{"formula": "YIn3N4", "sg": "Cm", "case": "temperature: 300", "xc": "HSE06", "lattice thermal conductivity along c at 300 K by the Boltzmann equation in HSE06 [W/(m K)]": 42.81}
{"formula": "hexagonal La₂O₂S", "case": "temperature: 300", "experiment": "thermal conductivity 0.05 W/(cm K) (hexagonal, single crystal)", "xc": "HSE06", "lattice thermal conductivity along c at 300 K by the Boltzmann equation in HSE06 [W/(m K)]": 7.94}
{"formula": "In₂Si₂O₇", "sg": "C2/m", "case": "temperature: 300", "xc": "HSE06", "lattice thermal conductivity along c at 300 K by the Boltzmann equation in HSE06 [W/(m K)]": 10.36}
{"formula": "K₂ThTe₃", "sg": "C2/m", "case": "temperature: 300", "xc": "HSE06", "lattice thermal conductivity along c at 300 K by the Boltzmann equation in HSE06 [W/(m K)]": 0.64}
{"formula": "chalcopyrite CuAlS₂", "case": "temperature: 300", "xc": "HSE06", "lattice thermal conductivity along c at 300 K by the Boltzmann equation in HSE06 [W/(m K)]": 6.00}
{"formula": "PaVO₅", "sg": "Pma2", "case": "temperature: 300, grain: 50", "xc": "HSE06", "lattice thermal conductivity along c at 300 K by the Boltzmann equation in HSE06 [W/(m K)]": 9.29, "share of the lattice thermal conductivity in HSE06 at 300 K that is left in grains of 50 nm [%]": 64.1}
{"formula": "Sr₂SF₂", "sg": "P3̄m1", "case": "temperature: 300", "xc": "HSE06", "lattice thermal conductivity along c at 300 K by the Boltzmann equation in HSE06 [W/(m K)]": 4.92}
{"formula": "LaTiSbO₆", "sg": "P312", "case": "temperature: 300", "xc": "HSE06", "lattice thermal conductivity along c at 300 K by the Boltzmann equation in HSE06 [W/(m K)]": 4.41}
{"formula": "half-Heusler ZrIrAs", "case": "temperature: 300", "xc": "HSE06", "lattice thermal conductivity along c at 300 K by the Boltzmann equation in HSE06 [W/(m K)]": 15.74}
{"formula": "AgCuHgSiS₄", "sg": "I4̄", "case": "temperature: 300", "xc": "HSE06", "lattice thermal conductivity along c at 300 K by the Boltzmann equation in HSE06 [W/(m K)]": 0.81}
{"formula": "AgZn2GaS4", "sg": "I-42m", "case": "temperature: 300", "xc": "HSE06", "lattice thermal conductivity along c at 300 K by the Boltzmann equation in HSE06 [W/(m K)]": 5.31}
{"formula": "MgSnO₃", "sg": "R3c", "case": "temperature: 300", "experiment": "MgSnO3 (phase not stated): thermal conductivity 0.0761 W/(cm K), or 7.61 W/(m K) (317.3 K, bulk density 5.18 g/cm3, water absorption 0.26%)", "xc": "HSE06", "lattice thermal conductivity along c at 300 K by the Boltzmann equation in HSE06 [W/(m K)]": 19.30}
{"formula": "AgGaTe2", "sg": "I-42d", "case": "temperature: 300", "experiment": "thermal conductivity 1 W/(m K) (chalcopyrite, 300 K)", "xc": "HSE06", "lattice thermal conductivity along c at 300 K by the Boltzmann equation in HSE06 [W/(m K)]": 2.06}
{"formula": "BaZn2O3", "sg": "Cmc21", "case": "temperature: 300", "xc": "HSE06", "lattice thermal conductivity along c at 300 K by the Boltzmann equation in HSE06 [W/(m K)]": 3.93}
{"formula": "half-Heusler ErNiBi", "case": "temperature: 300", "xc": "HSE06", "lattice thermal conductivity along c at 300 K by the Boltzmann equation in HSE06 [W/(m K)]": 11.74}
{"formula": "chalcopyrite CuGaSe₂", "sg": "I4̄2d", "case": "temperature: 300", "xc": "HSE06", "lattice thermal conductivity along c at 300 K by the Boltzmann equation in HSE06 [W/(m K)]": 7.80}